Computed values

Compound	Space group	Method	Remark	Formation enthalpy [eV per atom]
In₄Cu₂SbAsTe₄	C222, No. 21	r²SCAN+SOC	-	-0.34
SnAuCu	F-43m, No. 216	LDA	-	-0.06
Zr₂SeS	Imma, No. 74	PBEsol	-	-1.44
ScZn2	P-3m1	vdW-DF3-opt2	-	-0.34
Cd₂SrO₃	Immm, No. 71	r²SCAN+D4	doubtful: it includes the strain energy of another functional's geometry	-1.81
SnZn4Se5	I-4m2	r²SCAN+rVV10	-	-0.64
RuWNbC₃	Amm2, No. 38	PBEsol	-	-0.04
Au₂AgTeSe₃Br	Cm, No. 8	PBEsol	-	-0.01
A15 PdV₃	-	SCAN	-	-0.22
LiMoTa₂	P4/mmm, No. 123	r2SCAN	-	0.25
CdAsP	I212121	r2SCAN	-	-0.15
BaSe₃	Cmcm, No. 63	PET-OMat-S+D3(BJ) (machine-learned potential)	-	-0.98